Simulation summary

PBEsol predicts that ZnSeF (C2) (+1.6% biaxial strain in the (001) plane) has a computed smallest direct gap of 1.493 eV.